Computed values

Q: What does r²SCAN, with a core hole give for PH2F3 in P1 (element: P)?
A: The mean EB(P 2p3/2) with the core hole included is 130.86 eV and the span of 2p3/2 XPS binding energies over all phosphorus sites is 2.36 eV.